{"formula": "TaI5/Al-terminated Al3Ta(110) with an H precoverage of 17.2 nm⁻²", "case": "A = 1.4 nm²", "xc": "rev-vdW-DF2", "remark": "the surface itself rearranges; it may split as it lands; the search may have missed a lower arrangement of the layer; may include a further rebuilding of the surface", "shortest I–Al bond length between adsorbate and surface [Å]": 2.71, "longest Ta–I bond in the adsorbed species [Å]": 3.00}
{"formula": "clean AlN(000-1) with a 2×2 Al-adatom reconstruction", "case": "reaction Zn(C2H5)2(g) → ZnC2H5* + C2H5* (dissociative adsorption; ZnC2H5 goes to the N rest atom and C2H5 to the Al adatom) at an adatom and the nearest rest atom (bare Al and bare N), surface supercell of 1.00 nm²", "xc": "ωB97M-V//r²SCAN+rVV10", "remark": "not checked against measurements", "adsorption energy before reaction (negative if bound) [eV]": -2.52, "product energy referenced to the separated reactants [eV]": -3.70}
{"formula": "uncovered TiN(100) surface", "case": "reaction AlCl3 → AlCl2* + Cl* (dissociative adsorption), surface supercell of 1.16 nm²", "xc": "r²SCAN+rVV10", "remark": "not checked against measurements; its electronic state is in doubt", "adsorption energy before reaction (negative if bound) [eV]": -3.01}
{"formula": "amorphous In-Ga oxide (In:Ga = 2:1)", "case": "O atom (neighbours In at 2.02 Å (which has 5 O), In at 2.05 Å (5 O), In at 2.19 Å (6 O); 2.14 Å from the defect) at an O vacancy (charge +2; the missing O was bonded to 4 In; nearest metals In at 2.3 Å, In at 2.3 Å, In at 2.5 Å, In at 2.7 Å and Ga at 3.8 Å)", "xc": "LAK ΔSCF on r²SCAN geometries", "remark": "not checked against measurements; a learned potential made the glass; without the cell's charged background, about 0.2 eV higher per unit of positive charge", "XPS chemical shift ΔEb of the O 1s level relative to its mean in the defect-free film [eV]": -0.37}
{"formula": "amorphous Ga2O3", "case": "O atom (bonded to 3 Ga; 3.06 Å from the defect) at an O vacancy (charge 0; the missing O was bonded to 3 Ga; nearest metals Ga at 1.4 Å, Ga at 1.7 Å, Ga at 2.3 Å, Ga at 3.3 Å and Ga at 3.4 Å)", "xc": "HSE06 on r²SCAN geometries", "remark": "such values missed their lab check; a learned potential made the glass; includes a lasting rearrangement of the glass", "¹⁷O quadrupolar coupling constant C_Q [MHz]": 5.16}
{"formula": "free-standing ZrO2 slab (parent phase: monoclinic P21/c, orientation: (-111), cation layers: 6)", "case": "H2O-covered faces (2 per face), doped with 2 Gd on Zr sites and 1 O vacancy per 44 Å² cell, dopants in the topmost cation layer", "xc": "r²SCAN+rVV10", "remark": "not checked against measurements", "dopant-induced mean bond-vector change of cation layer 1 (layers counted from the face near the dopants) [Å]": 0.39, "dopant-induced mean bond-vector change of cation layer 2 (layers counted from the face near the dopants) [Å]": 0.08, "dopant-induced mean bond-vector change of cation layer 3 (layers counted from the face near the dopants) [Å]": 0.03, "dopant-induced mean bond-vector change of cation layer 4 (layers counted from the face near the dopants) [Å]": 0.01, "dopant-induced mean bond-vector change of cation layer 5 (layers counted from the face near the dopants) [Å]": 0.00, "dopant-induced mean bond-vector change of cation layer 6 (layers counted from the face near the dopants) [Å]": 0.01}
{"formula": "tetragonal ordered Mg0.5Zn0.5Se", "sg": "No. 115", "case": "interstitial B, alloy with ordered site occupancies", "xc": "G₀W₀@r²SCAN + r²SCAN+rVV10 relaxation energies", "remark": "a lower state may be missing; the host's gap may be too narrow; not converged with the cell's size; not checked against measurements", "charge-state transition level (+1/0) referenced to the VBM [eV]": 2.56, "charge-state transition level (0/−1) referenced to the VBM [eV]": 2.76}
{"formula": "amorphous sp²-bonded BN", "case": "reaction B-N + H2S → B-SH + H-N of one molecule with one B-N bond, at one 1.48 Å bond picked for a low transition state and for a low product, with the attacked B bonded to 3 N, and the leaving N to 3 B at angles of 102° and 143° to the bond", "xc": "PBE0-D3(BJ) on r²SCAN+rVV10 geometries", "remark": "the glass is a bond-switching model", "calculated Eg (Γ point, unreacted cell without the molecule) [eV]": 4.21, "calculated Eg (supercell, Γ, pre-reaction complex) [eV]": 4.20, "calculated zone-centre energy gap of the cell at the product geometry [eV]": 4.29}
{"formula": "La on Mo's site in amorphous MoN", "case": "mean over sites", "xc": "RPBE on r²SCAN geometries", "remark": "not checked against measurements; a learned potential made the glass", "formation energy of the substitutional atom, bulk La and Mo references [eV]": -0.24}
{"formula": "La-doped polar orthorhombic HfO2 (Pca2₁) with La on 6.25% of cation sites and charge-compensating vacancies on 1.56% of O sites", "case": "(111) epitaxial film, biaxial strain of -1%, alloy modelled by one Hf30La2O63 SQS, spatially uniform switching where the spacer layers turn polar and the polar layers turn into spacers", "xc": "DFT-r2SCAN", "remark": "the same calculation in r2SCAN+rVV10 missed its lab check; real films switch at far lower fields", "ideal coercive field from the steepest point of the switching energy profile, forward [MV/cm]": 11.0, "Ec,int from the path's maximum slope, backward direction [MV/cm]": 9.2}
{"formula": "Al(N(CH3)2)2Cl adsorbed on a (100)-oriented, aluminum-terminated NiAl substrate", "xc": "detailed balance with unit sticking on r²SCAN+rVV10//rev-vdW-DF2", "remark": "the same calculation in rev-vdW-DF2 missed its lab check on binding energies", "common logarithm of the desorption rate coefficient k_des in s⁻¹ at 200 °C": -19.8, "common logarithm of the desorption rate coefficient k_des in s⁻¹ at 300 °C": -12.9, "common logarithm of the desorption rate coefficient k_des in s⁻¹ at 400 °C": -8.0}
{"formula": "amorphous In-Ga-O with In:Ga = 3:1", "case": "O atom (neighbours In at 2.06 Å (which has 6 O), In at 2.06 Å (5 O), In at 2.17 Å (6 O)), quenched, defect-free, sample ID 8", "xc": "HSE06 ΔSCF on r²SCAN geometries", "remark": "not checked against measurements; a learned potential made the glass", "XPS chemical shift ΔEb of the O 1s level relative to its mean in the defect-free film [eV]": -0.56}
{"formula": "ordered Hf0.5Zr0.5O2", "sg": "No. 4", "case": "substitutional Ti on the Hf site, alloy with ordered site occupancies", "xc": "DFT-r2SCAN", "remark": "this charge state isn't settled", "minimum Ti–O interatomic distance in charge state -4 [Å]": 2.11, "magnitude of the Ti displacement from its lattice site for defect charge -4 [Å]": 0.59}
{"formula": "PtSSe (Se-Pt-S from the bottom) on HfS2 bilayer in AbC AbC stacking", "case": "bottom-up stacking notation, uppercase anions, strained into a commensurate 1×1 cell", "xc": "DFT (LDA)", "remark": "not checked against measurements", "interlayer separation measured between the facing planes of atoms [Å]": 2.787, "electrostatic potential step Δφ across the slab (vacuum above minus below) [mV]": -669.8, "frequency of the shearing vibration between rigid layers [cm^-1]": 19.7, "rigid-layer LBM frequency [cm^-1]": 31.7}
{"formula": "wurtzite GaN", "sg": "P63mc", "case": "Li on Ga's site next to P on N's site, charge +1, spin 1/2, about C1 symmetry, nucleus: N with 1 P at 1.75 Å, 2 Ga at 1.99 to 2.00 Å and 1 Li at 2.00 Å, 1.75 Å from the atom with the most spin", "xc": "DFT-HSE06", "remark": "this charge is never the stable one", "isotropic ¹⁴N hfcc [MHz]": 2.12, "nitrogen-14 anisotropic hyperfine parameter (A∥ − a)/2 [MHz]": 3.62, "quadrupolar coupling constant CQ for nitrogen-14 [MHz]": 3.04, "asymmetry parameter of the electric-field-gradient (EFG) tensor": 0.26, "net spin within the atom's Voronoi cell [electrons]": 0.063, "s contribution to the site's PAW-sphere spin magnetisation [electrons]": 0.001}
{"formula": "CH3CNCH3(ads) → CH3NCCH2(ads) + H(ads) on Al/Cu-terminated η2-CuAl(001) in the b < c < a axis setting", "xc": "rev-vdW-DF2", "remark": "this method missed its lab check", "Ea from the adsorbed reactant [eV]": 1.11}
{"formula": "hydroxylated monoclinic HfO2(-111), with 2.3 terminal OH and 2.3 bridging OH per nm²", "case": "surface O atom (bonded to 3 Hf, and to V of the adsorbate; 1.3 Å below the adsorbate-free surface's top heavy atom) beside the adsorbed product of the step O-H* + VOCl3 → O-VOCl2* + HCl, coverage 0.76 per nm²", "xc": "r²SCAN ΔSCF on r²SCAN+rVV10 geometries", "remark": "its lab check passed, but had no case like this; the product may have lower forms", "O 1s binding energy (referenced to the vacuum level of the adsorbate-free surface, calibrated to one measured line) [eV]": 535.36, "O 1s binding energy shift relative to the substrate peak [eV]": 0.16, "initial-state component of the O 1s binding energy shift with respect to the substrate line [eV]": 0.31, "O 1s XPS shift due to final-state effects, measured from the substrate's own peak [eV]": -0.15}
{"formula": "zinc and silicon co-doped Al0.67Sc0.33N, hexagonal BN-like polymorph with planarity enforced, 2.08% and 2.08% of cation sites respectively", "case": "relaxed lattice parameters and positions (zero stress), one Al30Sc16SiZnN48 SQS, no configurational averaging", "xc": "HSE06 on r²SCAN+rVV10 geometries", "remark": "not checked against measurements", "relative energy with respect to the wurtzite phase [meV per formula unit]": 79.2}
{"formula": "zinc-blende GaP", "sg": "F-43m", "case": "Li on Ga's site, charge -1, spin 1/2, about C3v symmetry, nucleus: P with 3 Ga at 2.31 to 2.33 Å and 1 Li at 2.33 Å, 3.94 Å from the atom with the most spin, mean of 3 alike", "xc": "DFT-HSE06", "remark": "the isotropic part lacks core polarization", "³¹P A-tensor principal component of least magnitude [MHz]": 10.3, "median-magnitude eigenvalue of A(³¹P) [MHz]": 10.5, "³¹P A-tensor principal component of greatest magnitude [MHz]": 49.6}
{"formula": "the aqueous cleavage of the Si-N bond of SiF3-NHSiH3 (a cluster model of silicon nitride) by HF", "case": "1 further explicit water, etchant at 1 mol/L, associative path", "xc": "LC-ωPBE-D3(BJ)/SMD//B3LYP-D4", "remark": "this method missed its lab check; no saddle was found, so a constrained structure stands in for it", "TS4 Gibbs energy ΔG referenced to the separate reactants at 25 °C (Si–N bond rupture) [kJ mol⁻¹]": 13.7}
{"formula": "amorphous In-Ga-O with In:Ga = 1:5", "case": "Ga atom (bonded to 4 O at 1.77 to 1.88 Å), quenched, defect-free, sample ID 4", "xc": "DFT-r2SCAN", "remark": "such values missed their lab check; a learned potential made the glass", "⁷¹Ga NMR quadrupolar coupling parameter C_Q [MHz]": -16.3, "EFG tensor asymmetry": 0.44}
{"formula": "bare rutile TiO2(110)", "case": "ordered monolayer of the carboxylic acid C5H10O2 (R-COOH → RCOO* + H*, R = butyl, H* on a surface anion)", "xc": "rev-vdW-DF2", "remark": "not checked against measurements; sensitive to the slab's thickness; a small difference, which magnifies errors; at one density or more, protons moved, so the layer isn't quite the equation's product", "ΔE_rxn per additional molecule for a coverage change from 2.61 to 3.49 nm⁻² (exothermic if negative) [eV]": -1.3}
{"formula": "Y-doped polar orthorhombic HfO2 (Pca2₁) with Y on 6.25% of cation sites and charge-compensating vacancies on 1.56% of O sites", "case": "(001) film, equibiaxial strain -2%, one SQS realization (Hf30Y2O63), lowest unconstrained path found for polarization switching in 32 f.u.", "xc": "r²SCAN+rVV10", "remark": "not checked against measurements; the path passes a structure below both polar states", "ΔEsw (switching barrier) [meV per formula unit]": 30.4}
{"formula": "wurtzite ZnO", "sg": "P63mc", "case": "N on O's site next to interstitial H, net spin 1 μB at charge +3 and 0 μB at charge +2", "xc": "HSE06 + one-dimensional multiphonon theory", "remark": "one charge is never the lowest (negative U); the pair isn't bound at some charges; other routes probably dominate; such values missed their lab check badly, and real capture can be far faster", "electron trapping cross-section at 300 K, direct multiphonon mechanism, trap charge +3 before capture [cm²]": 9.7e-19, "electron trapping cross-section at 150 K, direct multiphonon mechanism, trap charge +3 before capture [cm²]": 4.8e-19, "electron trapping cross-section at 450 K, direct multiphonon mechanism, trap charge +3 before capture [cm²]": 1.8e-18, "direct multiphonon rate coefficient for electron capture at T = 300 K into the defect with initial charge q = +3 [cm³/s]": 2.3e-11, "Eσ for electron capture near 300 K, initial charge state q = +3 [eV]": 0.04}